Simulation summary

Compound & Space group & Case & Theory & Remark & Result \\
\hline
BaZn$_2$Sb$_2$(100) slab & P4/nmm & 7.6 Å slab & BEEF-vdW & doubtful: it includes the strain energy of another functional's geometry & γ$_{surf}$ 0.39 J m-2 \\
PbCd$_2$STe$_2$ & P3m1 & - & hybrid DFT (HSE06) & - & calculated energy gap 1.61 eV \\
Hf3S2SeTe3 & Cm & sheet, 2 layers & r2SCAN+D3(BJ)-ATM & - & cleavage energy E$_{cl}$ 0.25 J m-2 \\
MgBi$_2$F$_{12}$ & P$\bar{1}$ & sheet, 2 ML & r2SCAN+D4 & - & valence band maximum below the vacuum level 11.08 eV \\